Calculations on WMo3S6Te2 (P3m1, #156) (-1.2% isotropic strain within the (0001) plane) with rVV10 yield an energy relative to the unstrained cell of 4.188 meV/atom and a mean in-plane stress, positive in tension of -2.796 GPa.
Calculations on 3R-MoSe2 (R3m) (-2% uniaxial strain along [11-20]) with r2SCAN+D3(BJ) yield an energy relative to the unstrained cell of 4.696 meV/atom and a uniaxial stress, positive in tension of -3.739 GPa.
Calculations on MgO (Fm-3m) (+1.5% uniaxial strain along [111], other dimensions held) with r2SCAN yield an energy relative to the unstrained cell of 2.252 meV/atom and a uniaxial stress, positive in tension of 5.648 GPa.
Calculations on SiGe (Amm2, #38) (under +3% shear between [100] and [001]) with GFN1-xTB (tight binding) yield an energy relative to the unstrained cell of 3.125 meV/atom and a shear stress of 1.443 GPa.
With r2SCAN-L, we obtain for RuGa2 (Fddd) (+1% biaxial strain in the (100) plane) an energy relative to the unstrained cell of 1.935 meV/atom and a mean in-plane stress, positive in tension of 3.151 GPa.
With LDA, we obtain for tellurium trioxide (R-3c, #167) (-3% isotropic strain within the (0001) plane) an energy relative to the unstrained cell of 10.07 meV/atom and a mean in-plane stress, positive in tension of -5.107 GPa.
With r2SCAN, we obtain for SiO2 (I-42d) (+2% uniaxial strain along [110]) an energy relative to the unstrained cell of 0.928 meV/atom and a uniaxial stress, positive in tension of 1.011 GPa.
With rVV10, we obtain for SbNTe (P2_1/c, #14) (+2% isotropic strain within the (001) plane) an energy relative to the unstrained cell of 0.573 meV/atom and a mean in-plane stress, positive in tension of 0.170 GPa.
Calculations on beta-TaNO (ε_biax = +2% in the (001) plane, all other strains zero) with PBEsol yield an energy relative to the unstrained cell of 17.47 meV/atom and a mean in-plane stress, positive in tension of 12.59 GPa.
Calculations on GaAlP2 (P-4m2, #115) (-2.4% isotropic strain within the (110) plane) with PBEsol yield an energy relative to the unstrained cell of 10.42 meV/atom and a mean in-plane stress, positive in tension of -3.453 GPa.
With MACE-MPA-0 (machine-learned potential), we obtain for RbCrF6 (R-3, #148) (ε_biax = -3.6% in the (0001) plane, all other strains zero) (remark: doubtful) an energy relative to the unstrained cell of 7.891 meV/atom and a mean in-plane stress, positive in tension of -1.771 GPa.
With MACE-MPA-0 (machine-learned potential), we obtain for BaZnTe2O7 (Ama2, #40) (-3% isotropic strain within the (001) plane) an energy relative to the unstrained cell of 14.39 meV/atom and a mean in-plane stress, positive in tension of -5.407 GPa.
With PET-OMAD-S+D3(BJ) (machine-learned potential), we obtain for CdMgSTe (Pmm2) (-2.25% biaxial strain in the (100) plane, other dimensions held) an energy relative to the unstrained cell of 10.17 meV/atom and a mean in-plane stress, positive in tension of -2.775 GPa.
Calculations on InGa3As2Sb2 (R3m, #160) (+3% isotropic strain within the (11-20) plane) with PBEsol yield an energy relative to the unstrained cell of 15.66 meV/atom and a mean in-plane stress, positive in tension of 2.800 GPa.
With PBEsol, we obtain for zinc-blende ZnS (F-43m, #216) (ε_biax = +1.6% in the (110) plane, all other strains zero) an energy relative to the unstrained cell of 5.515 meV/atom and a mean in-plane stress, positive in tension of 2.777 GPa.
With SCAN+rVV10, we obtain for RbCsMgBrCl3 (I4mm) (+1% biaxial strain in the (001) plane) an energy relative to the unstrained cell of 0.783 meV/atom and a mean in-plane stress, positive in tension of 0.500 GPa.